Simulation summary

compound; symmetry; system; method; ionization energy [eV]
2H-WTe2; P63/mmc; sheet, 1 layer; DFT (LDA); 4.80